First-principles data

monoclinic sodium indium sulfide NaInS2 (space group C2/m) by DFT-PBEsol => lattice constant a 6.580 Å, length of lattice vector b 3.801 Å, c-axis lattice parameter 6.983 Å, crystal density 4.045 g/cm³, nearest-neighbor distance averaged over all atoms 2.693 Å, mean S–neighbor distance (6 nearest neighbors) 2.754 Å